{"formula": "TiPb3O5", "sg": "P2_1, #4", "xc": "DFT-HSE06", "calculated band gap [eV]": 3.56}
{"formula": "PdLaSi2", "sg": "Cmcm, #63", "xc": "DFT-r2SCAN", "calculated band gap [eV]": 0.00}